| formula | symmetry | case | theory | remark | result |
|---|---|---|---|---|---|
| Ca and Ti co-doped wurtzite AlN (4.17% and 4.17% of cation sites, respectively) | - | fully relaxed, single Al44Ca2Ti2N48 SQS | DFT-LDA | not checked against measurements | a lattice parameter 3.125 Å; c-axis length 4.963 Å |
| amorphous InGaZnO4 (cooled at 270 K/ps) | - | In atom (neighbours O at 2.08, 2.11, 2.13 and 2.48 Å; H at 1.85 Å; nearest metal Ga at 3.03 Å; 1.85 Å from the defect) at an O vacancy holding one H (charge -1; as H on metal; the missing O was bonded to 2 In and 1 Ga; nearest metals Ga at 1.6 Å, In at 2.1 Å, In at 2.7 Å, Ga at 3.5 Å and Ga at 3.6 Å) | r²SCAN ΔSCF | not checked against measurements; a learned potential made the glass; it may ionize in a larger cell; metals trap two of the electrons, and in HSE06 such forms are almost never as stable as charge +1; without the cell's charged background, about 0.2 eV higher per unit of positive charge | core-electron binding energy shift ΔCEBE of In 3d from the In mean in the defect-free film -0.04 eV |
| organosilicate glass (SiCOH) with CH3/Si = 1/3 (Si30C10O55H30 model) | - | reaction Si-O + H2O → Si-OH + H-O of one molecule with one Si-O bond, mean from a sample of 3 typical bonds | r²SCAN on r²SCAN+rVV10 geometries | barely checked against measurements; the glass is a bond-switching model; probably about 0.2 eV too low, to judge by coupled cluster on molecules; at some sites a higher saddle may lie on the way | reaction barrier measured from the free molecule and the empty glass 1.57 eV; activation energy relative to the molecule's lowest-energy state next to the bond 1.83 eV |
| Si(110) surface with all other sites capped by H | - | band of the bend of SiH bonded to three Si (4 modes per cell) at the reacting site before the step GeH3* → GeH* + H2(g) (at two bonded surface atoms (Si-GeH3 and Si-H)), cell area 1.3 nm² | r²SCAN+rVV10 | not checked against measurements; this method's intensities are noisy on Si and Ge, and weak ones by twofold or more | IR intensity per cell with the field normal to the surface 1.4 km/mol |
| GaAs | F-43m, cubic | (110) biaxial tension, equal in-plane strains, zero out-of-plane normal stress | r2SCAN meta-GGA | - | length of the most stretched Ga–As bond at 10% biaxial strain 2.674 Å; length of the most stretched Ga–As bond at 12% biaxial strain 2.729 Å; length of the most stretched Ga–As bond at 14% biaxial strain 2.784 Å; length of the most stretched Ga–As bond at 16% biaxial strain 2.844 Å; length of the most stretched Ga–As bond at 18% biaxial strain 2.906 Å; length of the most stretched Ga–As bond at 20% biaxial strain 2.976 Å |
| gas-phase dissociation Hf(SiH3)(OMe)3⁻ → Hf(SiH3)(OMe)2 + OCH3⁻ | - | - | ωB97M-V//ωB97X-D3(BJ) | not checked against measurements; the ion is at best metastable; a dipole-bound anion wouldn't show in this basis | dissociation energy at 0 K 3.75 eV |
| beta-Si3N4 (0001) with 6.0 OH and 6.0 NH groups per nm² | - | reaction O-H* + Ru(acac)2(CO)2 → O-Ru(acac)(CO)2* + Hacac (Ru(acac)2(CO)2 = bis(acetylacetonato)dicarbonylruthenium), surface cell area 1.50 nm², p = 10 Pa | transition-state theory on r²SCAN+rVV10 | not checked against measurements; the slab has a lower form | kB T² d ln k_des/dT for the gaseous product at 250 °C 0.96 eV; log₁₀ of the Arrhenius prefactor for desorption of the gaseous reaction product, in s⁻¹, at 250 °C 19.5; log10 k_des (k_des in s⁻¹) for the gaseous product at 250 °C 10.2 |
| fluorite-type NiSi2(111) (Si termination) annealed after random deposition of 8.0 hydrogen atoms per nm² | - | average of 2 samples, as-cut top layer 0.78 Å above the next (Ni) layer, surface cell area 151 Å² | r²SCAN + Boltzmann transport | this method missed its lab check on pure metals | complement of the specularity parameter, 1 - p (0 for specular scattering) 0.613; resistivity increase due to surface scattering times film thickness, per surface, for thick films 18.59 μΩ cm nm |
| cyclo[C(CH2CH3)(O)CHCHCHCH](ads) → CH3CH2C(O)CHCHCHCH(ads) on Ru(0001) | - | - | optB88-vdW//rev-vdW-DF2 | not checked against measurements | ΔrE for separately adsorbed species -0.51 eV |
| charge-compensated Bi-doped tetragonal ZrO2 (P42/nmc) with Bi on 12.5% of cation sites and vacancies on 3.12% of O sites | - | fully relaxed, single Zr28Bi4O62 SQS | HSE06 on r²SCAN+rVV10 geometries | not checked against measurements | shift of the highest occupied level from its position in the polar Pca2_1 phase, using anion alignment -0.27 eV; ΔEC relative to the polar Pca21 phase (aligned at the anions) 0.51 eV |
| one hydrogen atom introduced into the amorphous Pd78Cu6Si16 structure | - | one cell, most stable site, distances to neighboring Pd atoms 1.81, 1.81, 1.87 and 1.87 Å, without ZPE correction | r2SCAN meta-GGA | this method missed its lab check on diffusion barriers; a learned potential made the glass | E_sol (most stable site, per atom, vs. H2 gas) -0.21 eV |
| SiC | P6_3mc, hexagonal | 1/3[2-1-10](0001) slip, 4H polytype, shuffle set, n = 2×10²⁰ cm⁻³ | r2SCAN meta-GGA | - | magnitude of the slip displacement vector 3.078 Å |
| aqueous-phase hydrolysis of the Si-O linkage by H3O⁺ in the Si(OSiH3)3-OH cluster representing SiO2 | - | microsolvated by 3 extra waters, 1 mol/L etchant, associative route | ωB97M-V/SMD//B3LYP-D4 | this method missed its lab check; in ωB97M-V/SMD it lies below a neighboring minimum, so is no barrier from that side; probably too high, as the hydronium must stay beside the bond | ΔG‡(TS1) vs. separated reactants (Si–O formation, 25 °C) 72.7 kJ/mol |
| three-step thermal ALD of CoAl on the Al/Co-terminated (110) surface of CoAl with Co(CO)3(NO), Al(N(CH3)2)3 and H2 dosed in that order | - | doses: 10 Pa for 2 s then 100 Pa for 10 s then 100 Pa for 10 s, with 5 s purges | a mean-field microkinetic model on rev-vdW-DF2 (worse than guessing on published processes) | this model missed its lab check; growth from the precursor alone may be false; the model has no sink for the precursor's carbon, so any that stays limits growth; saturation is unsure, as dense layers rebuild the surface; no growth of CoAl, with solid AlN favoured; that may be false, as this functional puts deposition too far uphill | net growth per cycle (GPC) of Al at 100 °C 0.00 atoms/nm²; net growth per cycle (GPC) of Co at 100 °C 0.00 atoms/nm² |
| charge-compensated Sr-doped tetragonal HfO2 (P42/nmc) with Sr on 3.12% of cation sites and vacancies on 1.56% of O sites | - | Hf31SrO63 SQS supercell, one configuration, matched to the polar phase's (001) plane at -2% biaxial strain, own lowest-energy orientation | r²SCAN+rVV10 | not checked against measurements; the tetragonal cell is distorted, and is tetragonal only on average | pseudocubic short-axis length 4.922 Å; length of the middle pseudocubic axis 5.138 Å; largest pseudocubic lattice parameter 5.148 Å |
| WS2 (4 ML, layer sequence AbA BcB CbC BaB) | - | site letters run upward through the stack, cations lowercase and anions uppercase | r²SCAN+rVV10 | not checked against measurements | change in average atomic-site electrostatic potential from layer 1 to layer 2 (numbered from the bottom up) -46.8 mV; number of electrons transferred per unit area from layer 1 to layer 2 above it 1.61 ×10¹² cm⁻²; change in average atomic-site electrostatic potential from layer 2 to layer 3 (numbered from the bottom up) -0.3 mV; number of electrons transferred per unit area from layer 2 to layer 3 above it -0.06 ×10¹² cm⁻²; change in average atomic-site electrostatic potential from layer 3 to layer 4 (numbered from the bottom up) -60.3 mV; number of electrons transferred per unit area from layer 3 to layer 4 above it 1.70 ×10¹² cm⁻² |
| Al3Ta(110) slab with one S atom substituted at the Ta site 1.3 Å below its Al-terminated surface | - | sulfur relaxes away from the ideal site | r²SCAN+rVV10 on rescaled rev-vdW-DF2 geometries | the same calculation in rev-vdW-DF2 missed its lab check on pure metals; metastable, as the impurity lies over 1 eV lower away from the site | E_sub (S from H2S(g) − H2(g), Ta to Ta(s)) 2.10 eV; ΔE_seg (this site minus the equivalent site at 4.0 Å depth) 0.23 eV |
| elementary step PH2* + * → PH* + H* on θ-CuAl2(001) with Al termination | - | - | r²SCAN+rVV10//rev-vdW-DF2 | the same calculation in rev-vdW-DF2 missed its lab check | activation barrier relative to the adsorbed reactant 0.44 eV |
| ZrO2:Mg (Pca2₁, 3.12% cation-site substitution, 1.56% of O sites vacant for charge balance) | - | film orientation (001), biaxial strain -1%, one Zr31MgO63 SQS, switching path: uniform, polar ↔ spacer layer swap | r2SCAN meta-GGA | the same calculation in r2SCAN+rVV10 missed its lab check; real films switch at far lower fields | forward-switching intrinsic Ec, from the steepest gradient of the energy–polarization path 8.7 MV/cm; backward-switching intrinsic Ec, from the steepest gradient of the energy–polarization path 6.6 MV/cm |
| amorphous oxide with a metal composition of In:Ga:Zn = 1:2:1 | - | In atom (bonded to 5 O; 3.55 Å from the defect) at an O vacancy holding one H (charge -1; as H on metal; the missing O was bonded to 1 In, 2 Ga and 1 Zn; nearest metals Ga at 1.8 Å, In at 2.0 Å, In at 2.2 Å, Zn at 2.5 Å and In at 3.2 Å) | r2SCAN meta-GGA | not checked against measurements; a learned potential made the glass; the structure isn't a minimum in HSE06; metals trap two of the electrons, and in HSE06 such forms are almost never as stable as charge +1; without the cell's charged background, about 0.2 eV higher per unit of positive charge; with the core hole its sign may differ | initial-state contribution to the In 1s binding energy shift from the average over In atoms in the defect-free film -0.03 eV; In 1s binding energy shift in the initial-state approximation, relative to the same atom without the defect 0.03 eV |
| pristine Pt(111) | - | one impact of a neutral 6.8 eV Xe atom, target at 0 K, bombarded at 45° to the normal, line of incidence 0.97 and 1.34 Å from two Pt atoms in the top surface plane, depth zero at the highest host atom, negative on the vacuum side | r²SCAN molecular dynamics | one trajectory, not a mean | kinetic energy of the substrate at t = 129 fs 0.78 eV; kinetic energy of the substrate at t = 135 fs 1.10 eV; kinetic energy of the substrate at t = 193 fs 1.12 eV; kinetic energy of the substrate at t = 246.9 fs 0.76 eV; kinetic energy of the substrate at t = 273.8 fs 0.87 eV; kinetic energy of the substrate at t = 327.9 fs 1.37 eV |
| MoO2I adsorbed on Si-terminated t-MoSi2(112) | - | - | RPBE//rev-vdW-DF2 | the same calculation in rev-vdW-DF2 missed its lab check on binding energies; the surface itself rearranges | harmonic Gibbs free energy of adsorption at 10 Pa and 200 °C -2.18 eV; harmonic Gibbs free energy of adsorption at 10 Pa and 300 °C -1.87 eV; harmonic Gibbs free energy of adsorption at 10 Pa and 400 °C -1.57 eV |
| gas-phase reaction ZnH(OiPr) → ZnH(OH) + propene | - | - | PBE0-D3(BJ) | not checked against measurements | single-step barrier height in enthalpy at 298 K 248.0 kJ/mol; entropy change from reactants to transition state at 298 K and 1 bar, one step 11 J/(mol K) |
| gaseous Si(NCO)3⁺ | - | singlet, cation of: tris(isocyanato)silicon | ωB97X-D3(BJ) | - | Si–N distance (center to ligand) 1.622 Å; ∠N–Si–N 120 degrees |
| gas-phase dissociation NClBr2⁻ → NClBr⁻ (as loosely held pieces) + Br | - | - | ωB97M-V//ωB97X-D3(BJ) | not checked against measurements | dissociation energy at 0 K 1.22 eV |
| amorphous indium zinc oxide with an atomic In:Zn ratio of 5:1 | - | In atom (bonded to 5 O at 2.08 to 2.25 Å), non-defective cell, melt-quench realization 1 | LAK on r²SCAN geometries | such values missed their lab check, which had only other elements; a learned potential made the glass; the sign means little, as η is near 1 | ¹¹⁵In NQCC (C_Q) 132 MHz |
| gas-phase dissociation MoCl2(PMe3)⁺ → MoCl(PMe3)⁺ + Cl | - | - | ωB97M-V//ωB97X-D3(BJ) | not checked against measurements | dissociation energy at 0 K 3.64 eV |
| SiO2 on Si(001) (model 3) | - | O atom (bonded to 2 Si at 1.63 to 1.66 Å with an angle of 145°; 2.5 Å from the defect's centre; 0.1 Å into the Si from the interface) at a regular Si-Si bond with added S (charge 0; 1.5 Å into the Si from the interface) in a stack | r²SCAN ΔSCF on HSE06 geometries | atoms' shifts narrowly missed their lab check; one small model of the interface | O 1s binding energy shift with respect to the same atom without the defect 0.43 eV |
| hydroxylated wurtzite ZnO(0001) (5.6 bridging OH/nm²) | - | surface O atom (bonded to H and 2 Zn; donating an H bond to O; 0.2 Å above the adsorbate-free surface's top heavy atom; one of 2 alike) beside the adsorbed product of the step O-ZnEt* + H2O → O-Zn(OH)* + C2H6 (earlier: ZnEt2 binds at O-H and loses Et as C2H6), 0.92 nm⁻² coverage | PBEsol ΔSCF on r²SCAN+rVV10 geometries | its lab check passed, but had no case like this; the slab has an unscreened polarization field; the slab's own field lowers the top's lines by roughly 0.2 eV against the substrate's; the product may have lower forms | O 1s XPS binding energy referred to the vacuum level of the surface before adsorption and calibrated to a single measured peak 534.08 eV; XPS chemical shift of O 1s from the substrate component 0.56 eV |
| isolated neutral N–Ga atom pair | - | lowest-energy electronic solution found, vs. two non-interacting atoms | scalar-relativistic r²SCAN | not checked against measurements | interatomic potential energy U(r) at r = 1.5 Å -0.502 eV; interatomic potential energy U(r) at r = 1.6 Å -1.569 eV |
| an N vacancy near the interface of Al2O3 on GaN(0001) | - | 6.2 Å into the GaN from interface 2, the N face, (000-1), of GaN against Al2O3, total charge +2, reaction: H in the N vacancy → the vacancy + H on a nearby anion | HISS + transition-state theory with a kT/h prefactor | one path at one site in one model; the products have a lower arrangement; not checked against measurements | zero-point-corrected log10 of the reverse reaction rate in s⁻¹ at 125 °C 1.2; zero-point-corrected log10 of the reverse reaction rate in s⁻¹ at 400 °C 6.2 |
| gaseous SnF4(SMe2)⁺ | - | doublet, in loosely held pieces, cation of: (dimethyl sulfide)tetrafluorotin | ωB97X-D3(BJ) | - | d_min(Sn–F) 1.869 Å; Sn–S separation 4.631 Å |